compound; system; theory; remark; result
clean ruthenium (0001) surface; "reaction Ru(tmm)(CO)3 → Ru(tmm)(CO)2* + CO* (Ru(tmm)(CO)3 = tricarbonyl(trimethylenemethane)ruthenium) at a full inhibitor layer of (dimethylamino)trimethylsilane (bound by SiMe3(NMe2) → SiC5H14N* + ½ H2; 1.9 per nm²), surface cell area 1.57 nm²"; r²SCAN+rVV10; "not checked against measurements; the inhibitors move aside, over an unknown barrier"; reaction energy with the products still adsorbed, referenced to the separated reactants -2.77 eV
dissociation step *MoO2(C2H4)Cl → *MoO2Cl + *C2H4 on the (110) facet of Mo; -; r²SCAN+rVV10//rev-vdW-DF2; this method puts whole depositions too far uphill; reaction energy at infinite separation of the adsorbed species -0.22 eV
amorphous Al2O3 with 7.2×10¹⁴ OH/cm²; "reaction [C2H5S]* + MoCl5 → Cl* + [C2H5S]MoCl4 at a full inhibitor layer of ethanethiol (bound by EtSH + OH* → C2H5S* + H2O; 4.5 per nm²), surface cell area 1.11 nm²"; optB88-vdW//r²SCAN+rVV10; "not checked against measurements; one patch of a glass that a learned potential made; the slab has a lower form"; "reaction energy with the products still adsorbed, referenced to the separated reactants -1.22 eV; energy of the separated products relative to the separated reactants -0.64 eV"
a-SiO2 surface, OH coverage 4.1 nm⁻²; "reaction O-H* + (O)2AlEt* → (O)3Al* + C2H6 (later ligand exchange; following O-H* + AlEt3 → O-AlEt2* + C2H6 and then O-H* + O-AlEt2* → (O)2AlEt* + C2H6; the grafted Al is bonded to two O of the surface), 1.45 nm² supercell"; RPBE//r²SCAN+rVV10; "not checked against measurements; may be largely strain; one patch of a glass that a learned potential made"; reaction energy to the separated products 0.48 eV
elementary step *AlF → *Al + *F on Rh(111); -; optB88-vdW//rev-vdW-DF2; this method puts whole depositions too far uphill; reaction energy at infinite separation of the adsorbed species 2.15 eV
amorphous TiO2; reaction Ti-O + H2 → Ti-H + H-O of one molecule with one Ti-O bond, at one 1.92 Å bond picked as typical, with the attacked Ti bonded to 6 O, and the leaving O to 3 Ti at angles of 102° and 160° to the bond; r²SCAN+rVV10; "this method missed its lab check on reaction energies; a learned potential made the glass; other bonds change too; the search is unsure in glasses with a metal; reducing the cations instead may be far more favourable; the attacked bond doesn't fully break"; net reaction energy E_rxn (reference: molecule in vacuum and empty glass matrix, negative values favorable) 1.63 eV
clean copper (111) surface; "reaction Ru(EtCp)2 → C14H17Ru* + H* (by C-H scission; Ru(EtCp)2 = bis(ethylcyclopentadienyl)ruthenium) at a full inhibitor layer of trichloro(propyl)silane (bound by Si(nPr)Cl3 → SiC3H7Cl2* + Cl*; 2.0 per nm²), less one molecule per cell,, surface cell area 1.48 nm²"; r²SCAN+rVV10; "not checked against measurements; the inhibitors move aside, over an unknown barrier"; reaction energy with the products still adsorbed, referenced to the separated reactants -0.99 eV
beta-Si3N4 (0001) with 6.0 OH and 6.0 NH groups per nm²; "reaction O-H* + Ru(tmm)(CO)3 → O-Ru(CO)3(tmm·H)* (Ru(tmm)(CO)3 = tricarbonyl(trimethylenemethane)ruthenium) at a full inhibitor layer of (dimethylamino)trimethylsilane (bound by SiMe3(NMe2) + H* → SiC3H9* + C2H7N; 2.0 per nm²), surface cell area 1.50 nm²"; r²SCAN+rVV10; "not checked against measurements; the slab has a lower form"; reaction energy with the products still adsorbed, referenced to the separated reactants 1.59 eV
clean tungsten (110) surface; "reaction EtOH → OEt* + H* (by O-H scission; EtOH = ethanol), surface cell area 1.13 nm²"; optB88-vdW//r²SCAN+rVV10; not checked against measurements; reaction energy with the products still adsorbed, referenced to the separated reactants -2.44 eV
otherwise clean Si(001)-(2×1) surface; "reaction Ge2H5* → GeH2* + GeH3* (decomposition of an adsorbed fragment; the group's GeH3 moves to a surface Si atom that is two bonds from its site, and its Ge atom bonds to a surface Si atom that is three or more bonds from its site) at the two atoms of one dimer (Si-Ge2H5 and Si-H), 2.36 nm² supercell"; RPBE//r²SCAN+rVV10; "not checked against measurements; the surface rearranged as it relaxed"; ΔE_rxn, product at the best site found -0.77 eV
elementary step SiHBr2* + * → SiHBr* + Br* on NbSi2(10-12) with Si termination; -; RPBE//rev-vdW-DF2; not checked against measurements; reaction energy at infinite separation of the adsorbed species -0.67 eV
MoSi2(110) surface step SiCl2I(a) → SiClI(a) + Cl(a) (tetragonal phase, Mo/Si-terminated); -; rev-vdW-DF2; not checked against measurements; reaction energy at infinite separation of the adsorbed species 0.05 eV